Computed values

We ran r²SCAN+rVV10 on monoclinic Mn2CrTe6 in C2/m and found that its average distance from the Mn site to its 6 nearest neighbors is 2.711 Å.
When monoclinic Mn2MoSeTe5 in Cm is calculated with r²SCAN+rVV10 (remark: doubtful), the average distance from the Mn site to its 6 nearest neighbors is 2.713 Å.
When monoclinic MnMoFe2As4 in Pm is calculated with r2SCAN meta-GGA, the average distance from the Mn site to its 6 nearest neighbors is 2.542 Å.
When monoclinic MnPt3Se8 in C2/m is calculated with r²SCAN+rVV10, the average distance from the Mn site to its 6 nearest neighbors is 2.524 Å.
When monoclinic Mn2Se3 in P21/m is calculated with r2SCAN meta-GGA, the average distance from the Mn site to its 6 nearest neighbors is 2.598 Å.
We ran r2SCAN meta-GGA on monoclinic ordered PbMnS0.5Te1.5 in C2/m (remark: not the ground state) and found that its average distance from the Mn site to its 6 nearest neighbors is 2.936 Å.